formula; symmetry; functional; result
tetragonal HfCoRu2C (hafnium cobalt ruthenium carbide); P4/mmm; DFT (r2SCAN); "nearest neighbours (Co–C) 1.92 Å; nearest neighbours (Ru–C) 2.04 Å; nearest neighbours (Hf–Ru) 2.80 Å"
monoclinic Sr2W3O10 (strontium tungsten oxide); C2/m; r²SCAN+U; "electrons per atom (filled shells, W 5d) 3.2; band centre from the valence band top (filled shells, W 5d) -5.78 eV; electrons per atom (filled shells, O 2p) 5.0; band centre from the valence band top (filled shells, O 2p) -4.61 eV"